Zr₃Ni (space group Cmcm) by DFT-r2SCAN => crystallographic density D_x 6.93 g/cc, decomposition energy ΔE_d (compound minus competing phases) 5 meV atom⁻¹, E_coh 5.65 eV/atom, density of states at the Fermi level 1.11 per eV per atom
TiVGaC (space group P63mc) by DFT-r2SCAN => crystallographic density D_x 5.96 g/cc, decomposition energy ΔE_d (compound minus competing phases) -1 meV atom⁻¹, E_coh 5.67 eV/atom, density of states at the Fermi level 0.37 per eV per atom
BiTeO₄ (space group Cc) by DFT-r2SCAN => crystallographic density D_x 7.90 g/cc, decomposition energy ΔE_d (compound minus competing phases) -17 meV atom⁻¹, E_coh 3.88 eV/atom
Y8Rh3Pd21 (space group Fm-3m) by DFT-r2SCAN => crystallographic density D_x 9.89 g/cc, decomposition energy ΔE_d (compound minus competing phases) 34 meV atom⁻¹, E_coh 5.04 eV/atom, density of states at the Fermi level 0.47 per eV per atom
BaMo₃(OH)S₃ (space group P2₁/m) by DFT-r2SCAN => crystallographic density D_x 5.15 g/cc, decomposition energy ΔE_d (compound minus competing phases) -7 meV atom⁻¹, E_coh 4.94 eV/atom
Al₁₃AsP₁₀Se₃ (space group P3) by r2SCAN+rVV10 => crystallographic density D_x 2.80 g/cc, decomposition energy ΔE_d (compound minus competing phases) 18 meV atom⁻¹, E_coh 4.28 eV/atom
Ti₃Al₇Si₂ (space group Immm) by DFT-r2SCAN => crystallographic density D_x 3.57 g/cc, decomposition energy ΔE_d (compound minus competing phases) 6 meV atom⁻¹, E_coh 4.48 eV/atom, density of states at the Fermi level 0.27 per eV per atom
CaYAl (space group P6₃/mmc) by DFT-r2SCAN => crystallographic density D_x 3.14 g/cc, decomposition energy ΔE_d (compound minus competing phases) 35 meV atom⁻¹, E_coh 3.55 eV/atom, density of states at the Fermi level 0.21 per eV per atom